Simulation summary

With DFT-r2SCAN, we obtain for RuIr<sub>3</sub> (No. 221) a density of states within about 0.2 eV of the Fermi level of 0.916 states/eV per atom, a shear modulus (Hill average) of 246.2 GPa, a Young's modulus (Hill average) of 604.6 GPa, an elastic constant C11 of 631.0 GPa, an elastic constant C12 of 239.3 GPa and an elastic constant C44 of 287.0 GPa.
Calculations on PdPt<sub>2</sub>AsTe (No. 11) with WC yield a density of states within about 0.2 eV of the Fermi level of 0.481 states/eV per atom.
With r2SCAN+rVV10, we obtain for CoNiCuAl2 (P3m1) (at 12 GPa) a density of states within about 0.2 eV of the Fermi level of 0.504 states/eV per atom.
Calculations on Cu2ZnPbSe4 (I-42m) with DFT-PBEsol yield a density of states within about 0.2 eV of the Fermi level of 0.297 states/eV per atom.